{"formula": "HfMoAs4 (010) surface", "sg": "Cm, monoclinic", "case": "5.0 Å thick", "xc": "DFT (PBEsol)", "vacuum work function [eV]": 4.25}
{"formula": "Al3P2As", "sg": "P3m1, trigonal", "case": "Te_As, site fraction 1/4", "xc": "r²SCAN+D3(BJ)-ATM", "remark": "doubtful", "total magnetic moment per cell [Bohr magnetons]": 0.004, "largest local magnetic moment (spin contribution) [Bohr magnetons]": 0.000}
{"formula": "ScLuO3", "sg": "C2/m", "case": "(001) surface, 5.9 Å film", "xc": "DFT (PBE)", "surface energy [J/m2]": 0.89}
{"formula": "Ni3Al4 (001) surface", "sg": "C2/m, monoclinic", "case": "13.7 Å thick", "xc": "DFT-LDA", "remark": "doubtful: it includes the strain energy of another functional's geometry", "surface energy [J/m2]": 1.67}
{"formula": "Ga4NAs3", "sg": "Cm, monoclinic", "case": "Ge_As (site 2 of 3), 8.33% Ge substitution", "xc": "rSCAN", "density of states within about 0.4 eV of the Fermi energy [states/eV per atom]": 0.124}
{"formula": "Nb4VS8", "sg": "P63/mmc", "case": "neutral Nb vacancy (site 2 of 2), 26-atom cell", "xc": "DFT (PBEsol)", "remark": "doubtful", "density of states within about 0.4 eV of the Fermi energy [states/eV per atom]": 0.478, "spin polarization near the Fermi level [%]": 32.05}
{"formula": "NbFeCoSi", "sg": "F-43m, cubic", "xc": "DFT (PBEsol)", "density of states within about 0.2 eV of the Fermi energy [states/eV per atom]": 0.320, "avg. Fermi velocity vF [10⁵ m/s]": 2.607, "spin polarization near the Fermi level [%]": 85.00, "largest local magnetic moment (spin contribution) [Bohr magnetons]": 1.112, "GH [GPa]": 78.81, "E_Hill [GPa]": 212.9}
{"formula": "Pt3CuAl4", "sg": "R3, rhombohedral", "case": "V_Al (q = 0) (next to 2 Cu and 5 Pt), 32-atom host supercell", "xc": "r2SCAN meta-GGA", "remark": "doubtful", "density of states within about 0.4 eV of the Fermi energy [states/eV per atom]": 0.154}